Calculated properties

Q: What does r2SCAN give for Zr2Y2O7 (Fd-3m, No. 227)?
A: The electronic part of the relative permittivity (ε_el) is 4.37, the lowest optical phonon frequency at Γ is 53 cm⁻¹, the max. Gamma-point phonon frequency (incl. LO/TO splitting) is 778 cm⁻¹, the mean wavenumber of the polar vibrational modes is 137 cm⁻¹ and the smallest principal static dielectric constant is 40.2.

Task: estimate the r2SCAN+rVV10, harmonic result for SnHg2Ag3CsAs4Te2Se10 (C2, No. 5) (element: Cs).
Answer: minimum optical phonon frequency at q = 0 (r2SCAN, imaginary given as negative) 16 cm⁻¹, maximum Γ-point phonon frequency ω_max (r²SCAN, no non-analytic term correction) 270 cm⁻¹, lowest wavenumber of the cell-doubling phonons calculated with r2SCAN (negative if imaginary) 11 cm⁻¹, largest imaginary phonon frequency (r2SCAN, given as negative, 0 if none) 0 cm⁻¹, highest frequency in the r²SCAN phonon dispersion 273 cm⁻¹ and mean phonon wavenumber at the r²SCAN level 118 cm⁻¹

Q: What does r2SCAN give for Au3Pd2Hf(13-1) surface (C2/m, No. 12)?
A: The work function Φ is 4.81 eV.

Q: What does r2SCAN give for GaGeCN (P3m1, No. 156)?
A: The cell volume per atom is 11.7 A^3/atom.

Task: estimate the r2SCAN result for Ca3Sc2Si3O12 (Ia-3d).
Answer: mass per unit volume 3.52 g/cm³, formation energy ΔE_cp relative to the most competing phases -41 meV per atom and cohesive energy E_c 6.58 eV per atom

Q: What does G0W0 from PBEsol give for NiFe2 (I4/mmm, No. 139)?
A: The PBEsol+G0W0 quasiparticle lifetime of electrons 2 eV above the Fermi level is 2.9 fs, the electron IMFP at 2 eV from PBEsol-based G0W0 is 1.0 nm, the electron IMFP at 5 eV from PBEsol-based G0W0 is 1.2 nm, the G0W0/PBEsol hot-hole lifetime at 2 eV is 2.5 fs, the PBEsol+G₀W₀ inelastic mean free path (IMFP) of 2 eV holes is 0.5 nm and the ratio of majority-spin to minority-spin electron inelastic mean free paths at 2 eV (G0W0 on PBEsol) is 19.4.

Q: What does r2SCAN give for Tb12P3Se10 (R3, No. 146)?
A: The formation energy is -2.12 eV per atom.

Task: estimate the r2SCAN result for AgK4PO4 (P21/m, No. 11).
Answer: formation energy -1.86 eV per atom

Q: What does PBEsol give for Ta4TiN6(11-20) surface (P6322, No. 182)?
A: The work function Φ is 3.86 eV.

Q: What does r2SCAN give for Al2Zr3 (P42/mnm, No. 136)?
A: The bulk modulus B is 111 GPa.

Q: What does r2SCAN give for BiDy6O12 (R-3, No. 148) (remark: 4f moments left out)?
A: The largest local moment is 0.40 Bohr magnetons.

Q: What does r2SCAN+rVV10 give for PtSiS (P213, No. 198) (temperature: 300)?
A: The max. principal κ_L (300 K, BTE, r2SCAN) is 45.04 W/(m K), the directionally averaged lattice thermal conductivity κ_l at 300 K for a monoisotopic composition (Peierls–Boltzmann equation, r2SCAN) is 46.27 W/(m K), the four-phonon (4ph) share of scattering among the phonons responsible for heat transport at 300 K from the Peierls–Boltzmann equation in r2SCAN is 4.1 %, the phonon mean free path at 50% cumulative lattice thermal conductivity at 300 K (BTE, r2SCAN) is 269.4 nm, the a-axis lattice thermal conductivity at 300 K (r2SCAN, phonon BTE) is 45.04 W/(m K) and the lattice thermal conductivity along the b axis at 300 K (BTE, r2SCAN) is 45.04 W/(m K).

Task: estimate the r2SCAN result for W3N(11-26) surface (R-3c, No. 167).
Answer: work function Φ 4.23 eV

Task: estimate the r2SCAN result for AlB2-type USi2.
Answer: net magnetic moment μ 0.00 μB/atom

Q: What does r2SCAN+U, with HSE06's ε∞ give for Nb2NiO6 (P21/c, No. 14)?
A: The max. Gamma-point phonon frequency (incl. LO/TO splitting) is 864 cm⁻¹ and the zero-frequency birefringence is 1.59.

Task: estimate the AMSET without the carriers' screening of phonons (r2SCAN's bands fitted to HSE06's, with spin-orbit coupling) result for RhYTe (F-43m, No. 216) (temperature: 600, bands: hse06, carriers: holes, doping: 19).
Answer: Seebeck coefficient calculated with AMSET at 600 K and a hole concentration of 10¹⁹ cm⁻³ 284 μV K⁻¹, AMSET-calculated p-type power factor maximized over carrier concentration at 600 K 28.3 μW/(cm K²), doping-optimised p-type AMSET power factor along the most favourable axis at 600 K 28.3 μW/(cm K²), AMSET p-type PF_best/PF_worst at 600 K and the optimal doping for the best axis 1.0 and figure of merit zT at 600 K and optimal hole doping, using an assumed value of κ_l 0.92

Q: What does r2SCAN+rVV10 give for the (100) surface of Be8SnTe10 (P2221)?
A: The surface energy per unit area is 0.45 J/m^2.

Task: estimate the r2SCAN result for In2TlI3 (P-3m1, No. 164).
Answer: ε_∞ (r2SCAN) 7.43

Task: estimate the r2SCAN+U result for BaMn2VO8As (R3, No. 146).
Answer: largest local moment 4.21 Bohr magnetons, J_s 0.00 T and energy gain of the FM state over the most stable alternative spin configuration -47 meV per magnetic atom

Task: estimate the r2SCAN result for TiNbS3 (P3m1) (remark: the magnetic order is undecided).
Answer: net magnetic moment μ 0.00 μB/atom

Task: estimate the HSE06 result for Cu3ScO6 (Cmmm) (remark: without scattering by spins, k-mesh untested).
Answer: κ_L along a at 300 K (HSE06, BTE) 10.93 W/(m K), BTE-calculated LTC along the b axis at 300 K using HSE06 9.89 W/(m K), lattice thermal cond. κ_latt ∥ c (T = 300 K, HSE06, Boltzmann eq.) 11.26 W/(m K), average lattice thermal conductivity without isotope scattering at 300 K from the Boltzmann transport equation using HSE06 10.73 W/(m K) and lattice thermal conductivity (LTC) along the highest-LTC direction, HSE06-BTE, 300 K 11.26 W/(m K)

Task: estimate the r2SCAN result for B2O3 (Ia-3, No. 206).
Answer: net magnetic moment μ 0.00 μB/atom

Q: What does MPB, on r2SCAN+rVV10 with the gap of HSE06 give for SnHf4Pt5S20 (C2/m, No. 12)?
A: The minimum pitch between two waveguides at 1310 nm is 924 nm.

Task: estimate the HSE06 result for alpha-BeH2.
Answer: calculated lowest direct bandgap 6.67 eV, mass per unit volume 0.78 g/cm³ and formation energy ΔE_cp relative to the most competing phases -76 meV per atom
When BeH2 (amorphous) is measured, the density is 0.65 g/cm³ (298 K).

Task: estimate the strained cells' levels (r2SCAN, without spin-orbit coupling) result for SnPbCuRh2Zr2Li (R3m, No. 160) (temperature: 600, bands: hse06, carriers: holes, doping: 19).
Answer: hole deformation potential 1.3 eV

Q: What does r2SCAN give for the (100) surface of CaNi3B (Pm-3m)?
A: The surface energy per unit area is 1.54 J/m^2.

Task: estimate the r2SCAN result for Al2Cu2LaSr3O10 (P21, No. 4).
Answer: mass per unit volume 5.23 g/cm³, formation energy ΔE_cp relative to the most competing phases 31 meV per atom, cohesive energy E_c 5.61 eV per atom and DOS at the Fermi level 0.12 per eV per atom

Q: What does r2SCAN+rVV10 give for Hf3NdS6 (I41/amd, No. 141)?
A: The formation energy is -1.85 eV per atom.

Q: What does r2SCAN+U give for K2Cu3Se4O12 (C2/m, No. 12)?
A: The mass per unit volume is 4.34 g/cm³ and the formation energy ΔE_cp relative to the most competing phases is 9 meV per atom.

Q: What does r2SCAN give for NbZrC (P4/nmm, No. 129) (spin-orbit: if heavy)?
A: The logarithmic moment ω_log of the Eliashberg spectral function at the r2SCAN level, after any spin-orbit correction is 17.3 meV, the intrinsic London penetration depth from r²SCAN, with any correction for spin-orbit coupling is 68 nm, the clean-limit coherence length (r2SCAN, with any SOC correction) is 27 nm, the superconducting gap variation across the Fermi surface (r2SCAN, SOC-corrected where applicable) is 72 % and the λ_ep⟨(ħω)²⟩ in r²SCAN, including any correction for spin–orbit coupling is 578 meV².

Task: estimate the anisotropic Eliashberg theory in r2SCAN result for Tc8ZrSc3 (P3m1, No. 156).
Answer: Tc within anisotropic Migdal-Eliashberg theory at the r2SCAN level 24.1 K

Q: What does r2SCAN+rVV10 give for NaK2TeSe2Cl(111) surface (Amm2, No. 38)?
A: The surface energy per unit area is 0.32 J/m^2.